crystal; case; functional; remark; surface excess energy per unit area relative to the parent crystal, averaged over both sides [J/m^2]; excess energy over the monoclinic bulk crystal (space group P21/c) [meV per cation]
freestanding polar orthorhombic (Pmn2_1) HfO2 (011) slab with 4 cation layers; indexing cell: 3.4 × 5.1 × 3.8 Å, surfaces: bare, face naming: by as-cut polarization; one-shot HSE06 on r2SCAN+rVV10 orbitals and geometries; "not checked against measurements; the film left that phase as it relaxed, and what it became depends on the search"; 0.816; 412.7